formula  space group  system  functional  remark  result
(001)-oriented Ta8Pt surface  Fmmm  6.8 Å thick film  v2-sregTM  -  DOS near E_F (about ±0.2 eV) 1.425 states/eV per atom
(100)-oriented SrZn2InGa surface  Imm2  8.7 Å thick film  PBEsol  -  DOS near E_F (about ±0.2 eV) 0.453 states/eV per atom
Y3AlSe2  Immm  -  HSE06  -  DOS near E_F (about ±0.2 eV) 0.179 states/eV per atom
(311)-oriented Ra2Si surface  Fm-3m  9.7 Å thick film  HLE17  -  DOS near E_F (about ±0.2 eV) 0.898 states/eV per atom
(10-10)-oriented MgNi4Ga3 surface  R-3m  3.6 Å thick film  LDA  -  DOS near E_F (about ±0.2 eV) 0.533 states/eV per atom
Hf3ZrFe4  P4/mmm  -  r2SCAN  doubtful  DOS near E_F (about ±0.2 eV) 0.223 states/eV per atom
CaRhBi2  P4/nmm  -  r²SCAN+SOC  -  DOS near E_F (about ±0.2 eV) 0.718 states/eV per atom
Ba3Sr2Ca  Cmmm  -  r2SCAN  -  DOS near E_F (about ±0.2 eV) 1.373 states/eV per atom
(111)-oriented TiRh3 surface  Pm-3m  8.8 Å thick film  HSEsol  -  DOS near E_F (about ±0.2 eV) 0.693 states/eV per atom
(110)-oriented Sn surface  Pa-3  8.5 Å thick film  r2SCAN  -  DOS near E_F (about ±0.2 eV) 0.454 states/eV per atom
(11-20)-oriented HfTaNb surface  P3m1  7.0 Å thick film  r2SCAN  -  DOS near E_F (about ±0.2 eV) 1.341 states/eV per atom
Bi2AsS  R-3m  -  HSE12s+SOC  -  DOS near E_F (about ±0.2 eV) 0.378 states/eV per atom; avg. Fermi velocity v_F 8.565 10⁵ m/s